First-principles data

Q: What does LAK on r2SCAN geometries give for a Zn atom (bonded to 4 O; 3.83 Å from the defect) (the lower in coupling of 2 such) at an O vacancy holding two H (charge +2; as one H on metal and a hydroxyl; the missing O was bonded to 3 In and 1 Ga; nearest metals In at 2.1 Å, In at 2.2 Å, Ga at 2.3 Å, In at 2.4 Å and Ga at 3.4 Å) in a-InGaZnO₄ (remark: such values missed their lab check; a learned potential made the glass)?
A: The C_Q (e²qQ/h) of ⁶⁷Zn is 23.0 MHz.

Q: What does r2SCAN-D4//ωB97X-D3(BJ) give for the dissociation of ZrHCl₃ into ZrCl₃ and H in the gas phase (remark: not checked against measurements)?
A: The bond dissociation energy D_0 is 2.85 eV.

Q: What does HSE06 on r2SCAN geometries give for an O atom (bonded to 3 Ga at 1.87 to 1.89 Å) in a-Ga₂O₃ (defect-free, quenched sample 1) (remark: such values missed their lab check; a learned potential made the glass)?
A: The ¹⁷O NMR quadrupolar coupling parameter C_Q is 6.58 MHz.

Task: estimate the optB88-vdW//rev-vdW-DF2 result for the reaction SiF3N(CH3)2* → SiF2N(CH3)2* + F* on Ni-terminated δ-Ni2Si(100) (axes b < a < c) (remark: the same calculation in rev-vdW-DF2 missed its lab check).
Answer: activation energy (E_a) relative to the adsorbed reactant state 1.03 eV and energy of the activated complex relative to the reactant in the gas phase -0.15 eV

Task: estimate the HISS + transition-state theory with r2SCAN prefactors result for oxygen vacancy in amorphous Ga–Zn–O (Ga:Zn = 1:1) (162-atom sample no. 8) (remark: a learned potential made the glass; not checked against measurements).
Answer: E_a of defect diffusion in charge state +2, 100–400 °C 2.53 eV and base-10 logarithm of the diffusivity prefactor D_0 in cm²/s in the +2 charge state, 100–400 °C 0.3

Q: What does harmonic transition-state theory on optB88-vdW//rev-vdW-DF2 give for the reaction acac* → CH3C(CH)O* + CH3CO* on Ir(211) (acac: acetylacetonate) (remark: the same calculation in rev-vdW-DF2 missed its lab check on barriers)?
A: The log10 k_fwd (s⁻¹) at 200 °C is 6.7, the log10 k_fwd (s⁻¹) at 300 °C is 7.8, the log10 k_fwd (s⁻¹) at 400 °C is 8.6 and the log10 k_b (s⁻¹ per site, unit coverages) at 300 °C is 1.5.

Q: What does r2SCAN+rVV10 give for a supported Ru cluster of 5 atoms on α-SiO₂(101) (cristobalite) with 4.9 single SiOH/nm² (unreacted with the surface) (remark: this method missed its lab check; may include a change of the surface itself; rests on an intact structure that is metastable against reacting with the surface; the program warned about an electronic state)?
A: The energy of the heaped or upright form less the flat-lying form is -2.12 eV.

Task: estimate the HSE06 on r2SCAN+rVV10 geometries result for Te-doped polar orthorhombic ZrO₂ (Pca2₁) with Te on 12.5% of cation sites (stress-free, one quasi-random Zr28Te4O64 cell) (remark: not checked against measurements).
Answer: theoretical VBM–CBM gap (counting any defect levels) 4.2 eV

Task: estimate the ωB97M-V//r2SCAN+rVV10 result for the reaction NH3(g) → NH2* + H* (dissociative adsorption; NH2 goes to the Si atom and H to the Ge atom) at the two atoms of one dimer (bare Si and bare Ge) on otherwise H-terminated Si(001)-(2×1) (2.36 nm² cell) (remark: r2SCAN+rVV10 missed its lab check on barriers).
Answer: transition-state energy relative to the adsorbed state 1.19 eV, ΔE_TS with reactants at infinite separation as reference -0.36 eV and E_a,rev 1.85 eV

Task: estimate the RPBE//r2SCAN+rVV10 result for the reaction Zr(HCOO)* + 3 F* → Zr vacancy + ZrF3(HCOO)(g) at a top Zr atom (originally bonded to 6 F) on β-ZrF4(100) (1.54 nm² cell) (remark: not checked against measurements).
Answer: desorption energy of the etching product 0.79 eV

Task: estimate the rev-vdW-DF2 result for the reaction TiBr4* → TiBr3* + Br* on Al-terminated γ-TiAl(110) (remark: this method missed its lab check).
Answer: activation energy (E_a) relative to the adsorbed reactant state 0.38 eV and energy of the activated complex relative to the reactant in the gas phase -2.01 eV

Q: What does PBEsol at r2SCAN's lattice give for a nearest-neighbor B_{Be}–Hᵢ pair in alpha-beryllium oxide (charge -2, C1 symmetry)?
A: The length of the defect's B-H bond is 1.159 angstrom.

Q: What does LAK on r2SCAN geometries give for an O atom (bonded to 3 In and 1 Zn; 3.06 Å from the defect) at interstitial H (charge +1; as a hydroxyl; nearest metals Zn at 2.3 Å, Zn at 2.5 Å, In at 2.6 Å, Zn at 2.9 Å and In at 2.9 Å) in amorphous In-Zn-O with In:Zn = 1:1 (remark: such values missed their lab check; a learned potential made the glass)?
A: The ¹⁷O NMR quadrupolar coupling parameter C_Q is 2.65 MHz.

Task: estimate the harmonic transition-state theory on rev-vdW-DF2 result for the reaction N2* → 2 N* on Al/Rh-terminated RhAl(110) (remark: this method missed its lab check on barriers; a much lower path may exist).
Answer: log10 k_fwd (s⁻¹) at 200 °C -21.0, log10 k_fwd (s⁻¹) at 300 °C -15.3, log10 k_fwd (s⁻¹) at 400 °C -11.3, log10 k_b (s⁻¹ per site, unit coverages) at 300 °C -8.9 and log10 of the reactive sticking probability at 300 °C -26.1

Q: What does harmonic transition-state theory on optB88-vdW//rev-vdW-DF2 give for the reaction Me-amd* → CH3NC(CH3)NCH2* + H* on Al/Co-terminated CoAl(110) (Me-amd: N,N'-dimethylacetamidinate) (remark: the same calculation in rev-vdW-DF2 missed its lab check on barriers; the program warned about an electronic state)?
A: The log10 k_fwd (s⁻¹) at 200 °C is 7.9, the log10 k_fwd (s⁻¹) at 300 °C is 8.6, the log10 k_fwd (s⁻¹) at 400 °C is 9.0 and the log10 k_b (s⁻¹ per site, unit coverages) at 300 °C is 5.4.

Task: estimate the HISS result for Si on Hf's site in monoclinic HfO2 [P21/c] (net spin 1 μB at charge +1 and 0 μB at charge 0).
Answer: offset ΔQ of the potential energy curve minima for charge states +1 and 0 3.44 amu^½ Å and largest atom displacement on changing charge state, +1/0 0.27 angstrom

Q: What does LC-ωPBE-D3(BJ)/SMD//B3LYP-D4 give for H₃PO₄-promoted Si–N hydrolysis of the silicon nitride model cluster Si(NH₂)F₂-NHSiH₃ in water (3 further explicit waters, etchant at 1 mol/L, associative path) (remark: this method missed its lab check; probably overstates the barrier, as another protonated group would leave first; ωB97M-V's Si-N barriers are far below those from measured etch rates)?
A: The largest free energy barrier at 25 °C measured from the reactants or any preceding minimum is 66.2 kJ/mol and the base-10 logarithm of the per-bond Eyring rate in s⁻¹ at 25 °C and an etchant concentration of 1 mol L⁻¹ is 1.2.

Q: What does HSE06-D3(BJ)//r2SCAN+rVV10 give for the reaction CuH* + Cl* → Cu vacancy + CuHCl(g) at a top Cu atom (originally bonded to 4 Cl) on (001) CuCl₂ surface (1.67 nm² cell) (remark: not checked against measurements; a lower magnetic state may exist; a state may be metastable; its electronic state is in doubt)?
A: The desorption energy of the etching product is 3.58 eV.

Task: estimate the r2SCAN result for the C11b-phase WSi₂ bicrystal boundary of symmetric tilt type, with grain boundary plane (118) and rotation axis [11̄0].
Answer: radius of the largest empty sphere, measured to the nearest atom center 2.13 angstrom

Task: estimate the ωB97M-V//ωB97X-D3(BJ) result for the gas-phase ion-pair formation e⁻ + GaMe(NH2)2 → GaMe(NH2)⁺ + NH2⁻ + e⁻ (remark: not checked against measurements).
Answer: thermochemical threshold E_th(0 K) 9.44 eV

Q: What does harmonic transition-state theory on r2SCAN+rVV10//rev-vdW-DF2 give for the reaction CH₃OH* → CH₃* + OH* on Si-terminated PtSi(011) (axes b < a < c) (remark: the same calculation in rev-vdW-DF2 missed its lab check on barriers)?
A: The log10 k_fwd (s⁻¹) at 200 °C is 6.3, the log10 k_fwd (s⁻¹) at 300 °C is 7.6, the log10 k_fwd (s⁻¹) at 400 °C is 8.5, the log10 k_b (s⁻¹ per site, unit coverages) at 300 °C is -17.0 and the log10 of the reactive sticking probability at 300 °C is -0.4.

Task: estimate the ωB97M-V/SMD//B3LYP-D4 with no outer waters result for the binding of the CH₂N₅⁻ anion to [Fe(H₂O)₆]²⁺ yielding [Fe(CH₂N₅)(H₂O)₅]⁺ + H₂O in water (ligand, in any protonation state: 5-aminotetrazolate) (remark: this method missed its lab check; the method's mean absolute error on like measurements is 8.1 log units).
Answer: log₁₀ K_bind (25 °C) 4.2 and standard-state reaction Gibbs free energy (25 °C) -23.8 kJ/mol

Q: What does r2SCAN give for Cᵢ in monoclinic zirconium dioxide [P2₁/c] (charge +2, C1 symmetry, local vibrational mode: the 3rd highest of 3) (remark: may lie within the host's longitudinal optical band)?
A: The normalized kinetic energy distribution (KED) weight in the mode for a neighboring O atom 1.31 Å away from the defect's C is 0.45, the normalized kinetic energy distribution (KED) weight in the mode for a neighboring O atom 1.32 Å away from the defect's C is 0.40 and the fractional contribution of the defect's carbon atom to the kinetic energy of the mode is 0.11.

Task: estimate the r2SCAN result for the coincidence interface of Mo(110) with Ru(0001) (matched at 15:16 surface cells, rotated by 24.7°, Ru strained by 3% and 0.9%) (remark: an idealized interface).
Answer: lowest formation energy of an interfacial Mo vacancy (against bulk Mo) 1.98 eV and lowest formation energy of an interfacial Mo interstitial (against bulk Mo) 3.71 eV

Task: estimate the rev-vdW-DF2 result for CHCHCHCH(C)O adsorbed on the Mo(111) surface (remark: this method missed its lab check).
Answer: energy of formation from CH₄(g), H₂O(g) and H₂(g) 3.48 eV

Task: estimate the PBE0-D3(BJ)/SMD//B3LYP-D4 with 12 explicit outer waters result for the aqueous equilibrium [ReO3F(H2O)2] ⇌ [ReO3F(OH)]⁻ + H2O + H⁺ (remark: the same calculation in ωB97M-V/SMD missed its lab check; the method's mean absolute error on like measurements is 2.2 log units).
Answer: pKa value at 25 °C 3.4

Q: What does r2SCAN+rVV10 give for one hafnium atom on free-standing graphene with a six-atom hole (one ring) whose 6 rim atoms each carry one hydrogen atom (where it lands) (remark: this method missed its lab check)?
A: The magnitude of z relative to the sheet midplane is 1.74 angstrom.

Q: What does r2SCAN give for an O atom (bonded to 2 In and 2 Zn at 1.89 to 2.17 Å) in amorphous In-Ga-Zn-O (In:Ga:Zn = 4:1:1) (defect-free, quenched sample 1) (remark: such values missed their lab check; a learned potential made the glass)?
A: The ¹⁷O NMR quadrupolar coupling parameter C_Q is 2.46 MHz and the asymmetry parameter of the nuclear quadrupole interaction is 0.67.

Task: estimate the ωB97M-V//ωB97X-D3(BJ) result for gaseous HfF3(NMe2) (name: (dimethylamido)trifluorohafnium) (remark: not checked against measurements; a structure keeps a stray imaginary mode).
Answer: adiabatic ionization potential 8.53 eV

Q: What does B3LYP-D4/C-PCM give for the second transition state in the aqueous cleavage of the Si-N bond of Si(NHSiH3)2(OH)-NHSiH3 (a cluster model of silicon nitride) by HF with acetic acid (3 further explicit waters, etchant at 1 mol/L, its parts already together, associative path; at this point: Si-N breaks)?
A: The r(Si–N_leaving) is 2.597 angstrom and the magnitude of the imaginary wavenumber is 88 1/cm.

Q: What does r2SCAN on r2SCAN+rVV10 geometries give for a C atom (in C5H7O; bonded to 3 H and C; one of 2 alike) of reacted acetylacetone (enol) (split into C5H7O (on Ta) and OH (on Ta)) on TaN(100) (cubic, clean, distorted) (coverage 0.65 per nm²) (remark: the thin slab distorts; the surface is metastable, as it has a lower form; other products may be lower)?
A: The Bader charge on C in the ground state is -0.08 e, the Bader charge on core-ionised C, counting the hole's positive charge is -1.11 e, the increase in the adsorbate's Bader electron population with the core hole (an overestimate of the charge transfer) is 0.70 and the difference between the highest and lowest initial-state C 1s shifts of like atoms is 0.10 eV.

Task: estimate the PBEsol result for La2Cu2In [P4/mbm] (r2SCAN structure).
Answer: average carrier speed at the Fermi level 3.76 ×10⁵ m/s